Computed values

When LiNiH2 (P4/mmm) is calculated with GGA-PBEsol, the electron-phonon resistivity at 300 K is 8.2 μΩ-cm.
We ran r2SCAN meta-GGA on orthorhombic CeIr (#63) and found that its electron-phonon resistivity at 300 K is 17.1 μΩ-cm.
When cubic LiNiRhGe (#216) is calculated with r2SCAN meta-GGA, the electron-phonon resistivity at 300 K is 8.4 μΩ-cm.
When rhombohedral Ba3Hg4Te (#166) is calculated with GGA-PBEsol, the electron-phonon resistivity at 300 K is 107.4 μΩ-cm.
We ran r2SCAN meta-GGA on trigonal Mg4In3N (#164) and found that its electron-phonon resistivity at 300 K is 18.2 μΩ-cm.
We ran r2SCAN meta-GGA on rhombohedral Li2IrPd (#166) and found that its electron-phonon resistivity at 300 K is 8.4 μΩ-cm.
We ran r2SCAN meta-GGA on Ca3AlN (Pm-3m) and found that its electron-phonon resistivity at 300 K is 27.8 μΩ-cm.
We ran GGA-PBEsol on orthorhombic BaNi2Si (#59) and found that its electron-phonon resistivity at 300 K is 20.4 μΩ-cm.
When cubic Sc2BeZn (#225) is calculated with r2SCAN meta-GGA, the electron-phonon resistivity at 300 K is 24.1 μΩ-cm.
We ran r2SCAN meta-GGA on tetragonal Zr2N (#136) and found that its electron-phonon resistivity at 300 K is 27.5 μΩ-cm.
We ran GGA-PBEsol on tetragonal NiPdZn2 (#123) and found that its electron-phonon resistivity at 300 K is 4.0 μΩ-cm.
We ran GGA-PBEsol on hexagonal LiMgPt2 (#187) and found that its electron-phonon resistivity at 300 K is 5.8 μΩ-cm.
We ran GGA-PBEsol on tetragonal Rh2BeZn (#123) and found that its electron-phonon resistivity at 300 K is 8.3 μΩ-cm.
We ran GGA-PBEsol on tetragonal HfZrAu (#107) and found that its electron-phonon resistivity at 300 K is 28.7 μΩ-cm.
When orthorhombic Sr3Al2Si2 (#71) is calculated with GGA-PBEsol, the electron-phonon resistivity at 300 K is 46.9 μΩ-cm.
We ran r2SCAN meta-GGA on orthorhombic Ho2Ni2BeB6 (#65) and found that its electron-phonon resistivity at 300 K is 31.6 μΩ-cm.